First-principles data

Crystal & Space group & Case & Functional & Remark & Result \\
\hline
abstraction reaction SiH(CH₃)₃ + H → SiH(CH₂)(CH₃)₂ + H₂ in the gas phase & - & - & PBE0-D3(BJ)//ωB97X-D3(BJ) & - & heat of reaction ΔH at 298 K -4.1 kJ mol⁻¹ \\
monoclinic HfO2 & P21/c & interstitial B, net spin 1 μB at charge 0 and 0 μB at charge -1 & HISS & one charge is never the lowest (negative U) & ΔQ (0/-1) 6.11 amu^½ Å; maximum atomic displacement between charge states 0 and -1 0.72 Å \\